Computed values

r2SCAN+rVV10 predicts that CuBi₂KS₄ (Cm, no. 8) has a theoretical density of 5.49 g/cm³ and an E_coh of 3.43 eV/atom.